formula	system	theory	remark	average static dielectric constant	static permittivity ε⊥ perpendicular to the layers	static relative permittivity along the a axis	static permittivity εb	c-axis static κ
perovskite superlattice with CaTiO3 and CaHfO3 layered parallel to the (110) plane	1:1 cation-plane layering, stress-free cell, P21/c symmetry, pc axes with a ≤ b, single domain at 0 K under fixed strain	r²SCAN+rVV10 with PBEsol's Born charges and ε∞	this method missed its lab check; r2SCAN+rVV10 overestimates undoped CaTiO3's permittivity	31.4	33.3	33.6	34.9	25.7